When Cd substituting for In (site 2 of 2) in In3Ga2N5 [I-4m2] (1 in 15) is calculated with SevenNet-l3i5+D3(BJ) (machine-learned potential), the substitution energy is 1.43 eV.
When Sr substituting for Ba in BaMgAu [P-6m2] (1 in 8) is calculated with HSE (remark: doubtful: it includes the strain energy of another functional's geometry), the substitution energy is -0.02 eV.